We ran B3LYP-D4/C-PCM with no outer waters on the neutral complex [CrO2(C2O4)(H2O)] in water (distorted trigonal bipyramidal, singlet, ligand bound by 2 carboxyl O; ligand, in any protonation state: oxalate) and found that its shortest chromium–carboxyl oxygen bond length is 1.878 Å, its longest bond distance between Cr and a carboxyl O of the ligand is 1.897 Å, its length of the terminal Cr–oxo bond is 1.558 Å and its chromium–water bond length is 2.035 Å.